## LuMoO₄ (space group C2/c), (110) slab, terminated by LuO over O, from the bulk band edges
DFT-HSE06 results
valence band maximum below the vacuum level: 3.92 eV